Ru at the Σ3 [1-10] symmetric tilt grain boundary with (111) boundary plane in bcc W, substituting for W, 1.44 solute atoms per nm² by r²SCAN → shortest Ru-W contact 2.46 Å, QTAIM (Bader) atomic charge of the Ru solute -0.99 e, Δδ$_{n}$ (normal expansion, relative to clean GB) -0.06 Å